Simulation summary

formula  system  functional  remark  result
an isolated pair of neutral F and Cd atoms  lowest electronic state found, spin-unrestricted  scalar-relativistic r²SCAN  -  excess of α over β electrons at an interatomic distance of 0.5 Å 1; excess of α over β electrons at an interatomic distance of 0.6 Å 1; excess of α over β electrons at an interatomic distance of 0.7 Å 1; excess of α over β electrons at an interatomic distance of 0.8 Å 1; excess of α over β electrons at an interatomic distance of 0.9 Å 1; excess of α over β electrons at an interatomic distance of 1 Å 1
Sc + Hg system (two neutral atoms in free space)  unrestricted formalism, lowest electronic state obtained  scalar-relativistic ωB97M-V  unlike r2SCAN's  excess of α over β electrons at an interatomic distance of 0.3 Å 1; excess of α over β electrons at an interatomic distance of 2.2 Å 1; excess of α over β electrons at an interatomic distance of 2.4 Å 1; excess of α over β electrons at an interatomic distance of 2.6 Å 1
an isolated pair of neutral He and Tc atoms  lowest electronic state found, spin-unrestricted  scalar-relativistic ωB97M-V  unlike r2SCAN's  excess of α over β electrons at an interatomic distance of 0.1 Å 1; excess of α over β electrons at an interatomic distance of 1.6 Å 3
an isolated pair of neutral Cu and Ga atoms  lowest electronic state found, spin-unrestricted  scalar-relativistic r²SCAN  -  excess of α over β electrons at an interatomic distance of 0.6 Å 2; excess of α over β electrons at an interatomic distance of 0.7 Å 2; excess of α over β electrons at an interatomic distance of 0.8 Å 2; excess of α over β electrons at an interatomic distance of 0.9 Å 2; excess of α over β electrons at an interatomic distance of 1.1 Å 2; excess of α over β electrons at an interatomic distance of 1.2 Å 2
Mg + W system (two neutral atoms in free space)  unrestricted formalism, lowest electronic state obtained  scalar-relativistic r²SCAN  -  excess of α over β electrons at an interatomic distance of 0.25 Å 2; excess of α over β electrons at an interatomic distance of 0.3 Å 2; excess of α over β electrons at an interatomic distance of 0.35 Å 2; excess of α over β electrons at an interatomic distance of 0.4 Å 2; excess of α over β electrons at an interatomic distance of 0.45 Å 2; excess of α over β electrons at an interatomic distance of 0.5 Å 4
I + Lu system (two neutral atoms in free space)  unrestricted formalism, lowest electronic state obtained  scalar-relativistic r²SCAN  -  excess of α over β electrons at an interatomic distance of 1 Å 2; excess of α over β electrons at an interatomic distance of 1.1 Å 2; excess of α over β electrons at an interatomic distance of 1.5 Å 2; excess of α over β electrons at an interatomic distance of 1.6 Å 2; excess of α over β electrons at an interatomic distance of 1.8 Å 0.00; excess of α over β electrons at an interatomic distance of 2 Å 0.00
Nb + Tl system (two neutral atoms in free space)  unrestricted formalism, lowest electronic state obtained  scalar-relativistic Hartree-Fock  unlike r2SCAN's  excess of α over β electrons at an interatomic distance of 0.4 Å 4; excess of α over β electrons at an interatomic distance of 0.45 Å 4; excess of α over β electrons at an interatomic distance of 1 Å 4; excess of α over β electrons at an interatomic distance of 1.1 Å 4; excess of α over β electrons at an interatomic distance of 1.2 Å 4; excess of α over β electrons at an interatomic distance of 1.8 Å 6
H + Ba system (two neutral atoms in free space)  unrestricted formalism, lowest electronic state obtained  scalar-relativistic MP2  unlike r2SCAN's  excess of α over β electrons at an interatomic distance of 0.05 Å 1; excess of α over β electrons at an interatomic distance of 0.07 Å 1
Al + Ru system (two neutral atoms in free space)  unrestricted formalism, lowest electronic state obtained  scalar-relativistic MP2  unlike r2SCAN's  excess of α over β electrons at an interatomic distance of 2 Å 3
Ne + Mg system (two neutral atoms in free space)  unrestricted formalism, lowest electronic state obtained  scalar-relativistic CCSD(T)  unlike r2SCAN's  excess of α over β electrons at an interatomic distance of 0.1 Å 4
Ne + Hf system (two neutral atoms in free space)  unrestricted formalism, lowest electronic state obtained  scalar-relativistic CCSD(T)  unlike r2SCAN's  excess of α over β electrons at an interatomic distance of 1.6 Å 2
H + Rh system (two neutral atoms in free space)  unrestricted formalism, lowest electronic state obtained  scalar-relativistic r²SCAN  -  excess of α over β electrons at an interatomic distance of 1.2 Å 2; excess of α over β electrons at an interatomic distance of 1.3 Å 2
He + S system (two neutral atoms in free space)  unrestricted formalism, lowest electronic state obtained  scalar-relativistic r²SCAN  -  excess of α over β electrons at an interatomic distance of 0.25 Å 0.00; excess of α over β electrons at an interatomic distance of 0.3 Å 0.00; excess of α over β electrons at an interatomic distance of 0.35 Å 0.00; excess of α over β electrons at an interatomic distance of 0.4 Å 0.00; excess of α over β electrons at an interatomic distance of 0.45 Å 0.00; excess of α over β electrons at an interatomic distance of 0.5 Å 0.00
Si + Zn system (two neutral atoms in free space)  unrestricted formalism, lowest electronic state obtained  scalar-relativistic MP2  unlike r2SCAN's  excess of α over β electrons at an interatomic distance of 0.7 Å 2
Sb + Hg system (two neutral atoms in free space)  unrestricted formalism, lowest electronic state obtained  scalar-relativistic r²SCAN  -  excess of α over β electrons at an interatomic distance of 0.9 Å 1; excess of α over β electrons at an interatomic distance of 1 Å 1; excess of α over β electrons at an interatomic distance of 1.1 Å 1; excess of α over β electrons at an interatomic distance of 1.2 Å 1; excess of α over β electrons at an interatomic distance of 1.3 Å 1; excess of α over β electrons at an interatomic distance of 1.4 Å 1
In + Re system (two neutral atoms in free space)  unrestricted formalism, lowest electronic state obtained  scalar-relativistic MP2  unlike r2SCAN's  excess of α over β electrons at an interatomic distance of 1.1 Å 0.00; excess of α over β electrons at an interatomic distance of 1.2 Å 0.00; excess of α over β electrons at an interatomic distance of 1.4 Å 0.00
pair of neutral Sr atoms in vacuum  unrestricted formalism, lowest electronic state obtained  scalar-relativistic PBE0  unlike r2SCAN's  excess of α over β electrons at an interatomic distance of 0.3 Å 2; excess of α over β electrons at an interatomic distance of 1.1 Å 0.00; excess of α over β electrons at an interatomic distance of 1.2 Å 2; excess of α over β electrons at an interatomic distance of 1.3 Å 2; excess of α over β electrons at an interatomic distance of 1.4 Å 2
an isolated pair of neutral P and Cr atoms  lowest electronic state found, spin-unrestricted  scalar-relativistic CCSD(T)  unlike r2SCAN's  excess of α over β electrons at an interatomic distance of 0.7 Å 3; excess of α over β electrons at an interatomic distance of 0.8 Å 1
Ne + Sn system (two neutral atoms in free space)  unrestricted formalism, lowest electronic state obtained  scalar-relativistic Hartree-Fock  unlike r2SCAN's  excess of α over β electrons at an interatomic distance of 0.4 Å 2; excess of α over β electrons at an interatomic distance of 0.45 Å 2
Sc + In system (two neutral atoms in free space)  unrestricted formalism, lowest electronic state obtained  scalar-relativistic r²SCAN  the basis may hold a barely bound electron too tightly  excess of α over β electrons at an interatomic distance of 0.25 Å 2
an isolated pair of neutral Si and Xe atoms  lowest electronic state found, spin-unrestricted  scalar-relativistic r²SCAN  -  excess of α over β electrons at an interatomic distance of 0.25 Å 2; excess of α over β electrons at an interatomic distance of 0.3 Å 2; excess of α over β electrons at an interatomic distance of 0.35 Å 2; excess of α over β electrons at an interatomic distance of 0.4 Å 2; excess of α over β electrons at an interatomic distance of 0.45 Å 2; excess of α over β electrons at an interatomic distance of 0.5 Å 4
Be + I system (two neutral atoms in free space)  unrestricted formalism, lowest electronic state obtained  scalar-relativistic r²SCAN  -  excess of α over β electrons at an interatomic distance of 1 Å 1; excess of α over β electrons at an interatomic distance of 1.1 Å 1; excess of α over β electrons at an interatomic distance of 1.2 Å 1; excess of α over β electrons at an interatomic distance of 1.3 Å 1; excess of α over β electrons at an interatomic distance of 1.4 Å 1; excess of α over β electrons at an interatomic distance of 1.5 Å 1
an isolated pair of neutral S and Fe atoms  lowest electronic state found, spin-unrestricted  scalar-relativistic ωB97M-V  unlike r2SCAN's  excess of α over β electrons at an interatomic distance of 1.3 Å 2; excess of α over β electrons at an interatomic distance of 1.4 Å 2
Al + W system (two neutral atoms in free space)  unrestricted formalism, lowest electronic state obtained  scalar-relativistic r²SCAN  -  excess of α over β electrons at an interatomic distance of 2.4 Å 5
Na + Hg system (two neutral atoms in free space)  unrestricted formalism, lowest electronic state obtained  scalar-relativistic ωB97M-V  unlike r2SCAN's  excess of α over β electrons at an interatomic distance of 0.8 Å 1
As + Ag system (two neutral atoms in free space)  unrestricted formalism, lowest electronic state obtained  scalar-relativistic Hartree-Fock  the basis may hold a barely bound electron too tightly; unlike r2SCAN's  excess of α over β electrons at an interatomic distance of 0.35 Å 2
an isolated pair of neutral Li and Lu atoms  lowest electronic state found, spin-unrestricted  scalar-relativistic r²SCAN  -  excess of α over β electrons at an interatomic distance of 0.125 Å 6; excess of α over β electrons at an interatomic distance of 0.15 Å 4; excess of α over β electrons at an interatomic distance of 0.2 Å 4; excess of α over β electrons at an interatomic distance of 0.25 Å 4; excess of α over β electrons at an interatomic distance of 0.3 Å 4; excess of α over β electrons at an interatomic distance of 0.35 Å 4
Ca + Ta system (two neutral atoms in free space)  unrestricted formalism, lowest electronic state obtained  scalar-relativistic r²SCAN  spin-contaminated, so the true ground state's may differ  excess of α over β electrons at an interatomic distance of 2.2 Å 5; excess of α over β electrons at an interatomic distance of 2.4 Å 5
an isolated pair of neutral He and Sb atoms  lowest electronic state found, spin-unrestricted  scalar-relativistic r²SCAN  -  excess of α over β electrons at an interatomic distance of 0.8 Å 1; excess of α over β electrons at an interatomic distance of 0.9 Å 1; excess of α over β electrons at an interatomic distance of 1 Å 1; excess of α over β electrons at an interatomic distance of 1.1 Å 1; excess of α over β electrons at an interatomic distance of 1.2 Å 1; excess of α over β electrons at an interatomic distance of 1.3 Å 1
Cd + Tl system (two neutral atoms in free space)  unrestricted formalism, lowest electronic state obtained  scalar-relativistic Hartree-Fock  unlike r2SCAN's  excess of α over β electrons at an interatomic distance of 1.6 Å 3; excess of α over β electrons at an interatomic distance of 1.8 Å 3
H + Br system (two neutral atoms in free space)  unrestricted formalism, lowest electronic state obtained  scalar-relativistic r²SCAN  -  excess of α over β electrons at an interatomic distance of 0.25 Å 0.00; excess of α over β electrons at an interatomic distance of 0.3 Å 0.00; excess of α over β electrons at an interatomic distance of 0.35 Å 0.00; excess of α over β electrons at an interatomic distance of 0.4 Å 0.00; excess of α over β electrons at an interatomic distance of 0.45 Å 0.00; excess of α over β electrons at an interatomic distance of 0.5 Å 0.00
Li + Ba system (two neutral atoms in free space)  unrestricted formalism, lowest electronic state obtained  scalar-relativistic CCSD(T)  unlike r2SCAN's  excess of α over β electrons at an interatomic distance of 0.1 Å 1; excess of α over β electrons at an interatomic distance of 0.4 Å 1; excess of α over β electrons at an interatomic distance of 2.2 Å 1; excess of α over β electrons at an interatomic distance of 2.4 Å 1